First-principles data

At the DFT-r2SCAN level, palladium at the Σ13 (510)[001] symmetric tilt boundary of face-centered cubic Cu (areal solute density 1/0.98 nm⁻²) (remark: not checked against measurements) shows a free-surface segregation energy from a substitutional site in bulk Cu (negative if bound) (solute left where the cleavage finds it) of -0.11 eV.